{"compound": "fcc Cu Σ5(310)[001] STGB (Mo on a host site at the boundary)", "system": "one Mo atom per 0.20 nm² of boundary, pulled along its normal at 0 K with the lateral lattice held, 40-site bicrystal 3.6 Å across at its narrowest with boundaries 12 Å apart, strain counted from the clean bicrystal's length", "method": "r2SCAN", "distance between the Cu-Cu neighbours that the load stretches most (at 0% strain) [Å]": 2.35, "radius of the largest void, to the nearest nucleus (at 0% strain) [Å]": 2.0}